Simulation summary

wurtzite zinc oxide (P6₃mc), defect pair of nitrogen incorporated on the oxygen sublattice and an oxygen vacancy defect (NO–VO), charge +2, spin 1/2, about Cs symmetry, nucleus: Zn with 1 N at 1.88 Å and 2 O at 1.89 Å, 1.88 Å from the atom with the most spin by r²SCAN on HSE06 geometries (remark: the isotropic part lacks core polarization) -> isotropic ⁶⁷Zn hyperfine coupling a -35.2 MHz, axial ⁶⁷Zn hyperfine coupling b (A∥ = a + 2b) -4.07 MHz